According to r²SCAN+rVV10, monoclinic SrAs2 (P2_1/c, No. 14) has a ρ_calc of 4.83 g/cm3, a formation energy ΔE_cp relative to the most competing phases of 31 meV per atom and a cohesive energy E_c of 3.60 eV/atom.
According to GGA-PBEsol, hexagonal LiAgGe (P6_3/mmc, No. 194) has a ρ_calc of 6.33 g/cm3, a formation energy ΔE_cp relative to the most competing phases of 50 meV per atom and a N(E_F) of 0.30 per eV per atom.
At the r²SCAN+U level, triclinic Hg2CoMoO6 (P1, No. 1) shows a ρ_calc of 6.19 g/cm3.
According to r²SCAN, CoSc(BO3)2 (R-3) has a ρ_calc of 4.14 g/cm3, a formation energy ΔE_cp relative to the most competing phases of 41 meV per atom and a cohesive energy E_c of 6.39 eV/atom.
Experimentally, BaCeO3 (tetragonal) has a density of 6.363 g/cm³. According to r²SCAN, rhombohedral barium cerium oxide (R-3, No. 148) has a ρ_calc of 5.83 g/cm3, a formation energy ΔE_cp relative to the most competing phases of 69 meV per atom and a cohesive energy E_c of 6.27 eV/atom.
As measured, CdTeO3 (cubic) has a density of 5.99 g/cm³. At the r²SCAN level, orthorhombic cadmium tellurite (Pbca, No. 61) shows a ρ_calc of 6.34 g/cm3, a formation energy ΔE_cp relative to the most competing phases of 54 meV per atom and a cohesive energy E_c of 3.56 eV/atom.
Measurements on BaMnO3 (β, hexagonal, P63/mmc) find a density of 6.07 g/cm³ (pycnometry). According to r²SCAN, BaMnO3 (P63cm) has a ρ_calc of 5.86 g/cm3, a formation energy ΔE_cp relative to the most competing phases of -30 meV per atom and a cohesive energy E_c of 5.38 eV/atom.
At the r²SCAN level, cubic TaCoSi (F-43m, No. 216) shows a ρ_calc of 10.18 g/cm3, a formation energy ΔE_cp relative to the most competing phases of 63 meV per atom and a cohesive energy E_c of 6.40 eV/atom.
According to r²SCAN, Y4Pt4O13 (Imm2) has a ρ_calc of 8.60 g/cm3, a formation energy ΔE_cp relative to the most competing phases of 75 meV per atom and a cohesive energy E_c of 5.84 eV/atom.
According to r²SCAN, orthorhombic Cu13Al2SnS16 (Pmm2, No. 25) has a ρ_calc of 4.35 g/cm3, a formation energy ΔE_cp relative to the most competing phases of 4 meV per atom, a cohesive energy E_c of 3.88 eV/atom and a N(E_F) of 0.63 per eV per atom.
According to r²SCAN, Cu6Be6Zn (I4/mmm) has a ρ_calc of 6.48 g/cm3, a formation energy ΔE_cp relative to the most competing phases of 24 meV per atom, a cohesive energy E_c of 3.77 eV/atom and a N(E_F) of 0.23 per eV per atom.
According to r²SCAN, rhombohedral SrHg3Ti4O12 (R-3, No. 148) has a ρ_calc of 7.67 g/cm3, a formation energy ΔE_cp relative to the most competing phases of 35 meV per atom and a cohesive energy E_c of 5.23 eV/atom.
At the r²SCAN level, hexagonal Sr2C12HF (P-6m2, No. 187) shows a ρ_calc of 3.28 g/cm3, a formation energy ΔE_cp relative to the most competing phases of 11 meV per atom, a cohesive energy E_c of 6.62 eV/atom and a N(E_F) of 0.18 per eV per atom.
According to r²SCAN, cubic Mg6GaO8 (Fm-3m, No. 225) has a ρ_calc of 3.87 g/cm3, a formation energy ΔE_cp relative to the most competing phases of 105 meV per atom, a cohesive energy E_c of 5.02 eV/atom and a N(E_F) of 0.26 per eV per atom.
According to r²SCAN, tetragonal NaCaN4 (I4_1/amd, No. 141) has a ρ_calc of 2.57 g/cm3, a formation energy ΔE_cp relative to the most competing phases of 44 meV per atom, a cohesive energy E_c of 4.07 eV/atom and a N(E_F) of 0.34 per eV per atom.
At the r²SCAN+rVV10 level, rhombohedral Pb2Bi7Se (R3m, No. 160) shows a ρ_calc of 9.51 g/cm3, a formation energy ΔE_cp relative to the most competing phases of 72 meV per atom, a cohesive energy E_c of 2.74 eV/atom and a N(E_F) of 0.31 per eV per atom.
At the r²SCAN level, monoclinic SrLu3AlSiO9 (P2_1/c, No. 14) shows a ρ_calc of 6.75 g/cm3, a formation energy ΔE_cp relative to the most competing phases of 35 meV per atom and a cohesive energy E_c of 6.79 eV/atom.
At the r²SCAN+U level, trigonal KLa2CuO4 (P-3m1, No. 164) shows a ρ_calc of 5.03 g/cm3 and a formation energy ΔE_cp relative to the most competing phases of 38 meV per atom.
At the r²SCAN+U level, La8Cu7O19 (C2/c) shows a ρ_calc of 6.95 g/cm3 and a formation energy ΔE_cp relative to the most competing phases of 27 meV per atom.
Experimentally, SnSe2 (P-3m1) has a cohesive energy of 3.03 eV per atom (heats of formation). Experimentally, SnSe2 (trigonal, P-3m1) has a density of 6.01 g/cm³. According to r²SCAN+rVV10, rhombohedral stannic selenide (R-3m, No. 166) has a ρ_calc of 5.72 g/cm3, a formation energy ΔE_cp relative to the most competing phases of 6 meV per atom and a cohesive energy E_c of 3.39 eV/atom.
According to r²SCAN, orthorhombic ScAlTiO5 (Amm2, No. 38) has a ρ_calc of 3.67 g/cm3, a formation energy ΔE_cp relative to the most competing phases of 37 meV per atom and a cohesive energy E_c of 6.77 eV/atom.
At the r²SCAN+rVV10 level, BiInTe2 (R-3m) shows a ρ_calc of 7.33 g/cm3, a formation energy ΔE_cp relative to the most competing phases of 44 meV per atom, a cohesive energy E_c of 2.84 eV/atom and a N(E_F) of 0.03 per eV per atom.
At the GGA-PBEsol level, rhombohedral MgW6O12 (R3, No. 146) shows a ρ_calc of 9.01 g/cm3 and a formation energy ΔE_cp relative to the most competing phases of 5 meV per atom.
At the r²SCAN level, orthorhombic Ca2BiVO6 (Cmc2_1, No. 36) shows a ρ_calc of 4.93 g/cm3, a formation energy ΔE_cp relative to the most competing phases of -41 meV per atom and a cohesive energy E_c of 5.50 eV/atom.
According to r²SCAN+U, orthorhombic MnSnGeO6 (Pna2_1, No. 33) has a ρ_calc of 6.32 g/cm3 and a formation energy ΔE_cp relative to the most competing phases of 43 meV per atom.
At the r²SCAN level, tetragonal HfTi3Ir4GeSb3 (P-4m2, No. 115) shows a ρ_calc of 11.01 g/cm3, a formation energy ΔE_cp relative to the most competing phases of 41 meV per atom, a cohesive energy E_c of 5.92 eV/atom and a N(E_F) of 0.71 per eV per atom.
According to r²SCAN, LiGaTi2O6 (P-31m) has a ρ_calc of 4.62 g/cm3, a formation energy ΔE_cp relative to the most competing phases of 184 meV per atom and a cohesive energy E_c of 5.79 eV/atom.
At the r²SCAN level, orthorhombic Zr3Ti2AlSi2N (Cmcm, No. 63) shows a ρ_calc of 5.37 g/cm3, a cohesive energy E_c of 5.97 eV/atom and a N(E_F) of 0.488 per eV per atom.
According to r²SCAN, tetragonal Ba2Os3IrB4 (P-4m2, No. 115) has a ρ_calc of 9.81 g/cm3, a formation energy ΔE_cp relative to the most competing phases of -1 meV per atom, a cohesive energy E_c of 6.38 eV/atom and a N(E_F) of 0.52 per eV per atom.
At the r²SCAN level, tetragonal Sr2TeF2 (I4/mmm, No. 139) shows a ρ_calc of 4.96 g/cm3, a formation energy ΔE_cp relative to the most competing phases of 16 meV per atom and a cohesive energy E_c of 4.87 eV/atom.
At the r²SCAN+U level, monoclinic Ag2Zn2Fe(PO4)3 (C2/c, No. 15) shows a ρ_calc of 5.16 g/cm3 and a formation energy ΔE_cp relative to the most competing phases of 11 meV per atom.
According to r²SCAN, cubic Ta2VCo20B6 (Fm-3m, No. 225) has a ρ_calc of 9.61 g/cm3, a formation energy ΔE_cp relative to the most competing phases of 35 meV per atom, a cohesive energy E_c of 5.47 eV/atom and a N(E_F) of 0.88 per eV per atom.